intermetallic RuAl (Pm-3m, cubic), freestanding 0.43-nm-thick (111)-oriented thin film, 5 atomic layers, symmetric Al termination by DFT (r2SCAN) (remark: magnetic here, unlike the bulk, perhaps spuriously; functionals differ widely on its moments) => max. site magnetic moment 0.50 Bohr magnetons, algebraically smallest magnetic moment on any atom (largest moment defined as positive) -0.01 Bohr magnetons, net total of the atom-resolved magnetic moments (5-atom cell) 0.99 Bohr magnetons